r2SCAN predicts that Ca5Si3 on SiGe(001) has an interfacial energy of 0.00135 J/m2.

r2SCAN gives AuGa$_{2}$/BP(110) an interfacial energy of 1.44 J/m2.